First-principles data

HSE06 hybrid DFT gives nitrogen substituting for oxygen paired with chlorine substituting for oxygen in monoclinic ZrO2 (P2_1/c, No. 14) (charge -1, spin 1/2, on the O site with 4 Zr at a mean 2.21 Å and the O site with 3 Zr at a mean 2.09 Å, about C1 symmetry, nucleus: Zr with 6 O at 2.10 to 2.28 Å and 1 Cl at 2.42 Å, with the most spin) (remark: hardly checked against measurements for such a metal; much of the isotropic part may be the PAW potential's error; the isotropic part is numerically unsure by about 3 MHz; the orbital term is left out, and may be large; the isotropic part lacks core polarization) a ⁹¹Zr isotropic hyperfine coupling constant of 61.6 MHz.
DD-PBE0 on HSE06 geometries gives zirconium substituting for hafnium paired with indium substituting for hafnium in monoclinic HfO2 (charge +1, spin 1, about C1 symmetry, nucleus: Zr with 7 O at 2.04 to 2.22 Å, part of the defect, 2.15 Å from the atom with the most spin) (remark: the isotropic part is numerically unsure by about 3 MHz; the isotropic part lacks core polarization) a ⁹¹Zr isotropic hyperfine coupling constant of 5.51 MHz.
HSE06 hybrid DFT gives a zirconium monovacancy paired with tungsten substituting for hafnium in ordered Hf0.5Zr0.5O2 (Pc, No. 7) (polar orthorhombic phase, Hf and Zr in alternate (001) planes, charge -1, spin 1/2, about C1 symmetry, nucleus: Zr with 7 O at 2.04 to 2.31 Å, 3.22 Å from the atom with the most spin) (remark: this charge is never the stable one; the isotropic part is numerically unsure by about 3 MHz; the isotropic part lacks core polarization) a ⁹¹Zr isotropic hyperfine coupling constant of 1.89 MHz.
DD-PBE0 on HSE06 geometries predicts that Zr on Si's site next to interstitial O in alpha-quartz SiO2 (P3221) (charge +1, spin 1/2, about C1 symmetry, nucleus: Zr with 6 O at 1.89 to 2.52 Å, part of the defect, 2.32 Å from the atom with the most spin) (remark: the isotropic part is numerically unsure by about 3 MHz; the isotropic part lacks core polarization) has a ⁹¹Zr isotropic hyperfine coupling constant of 3.91 MHz.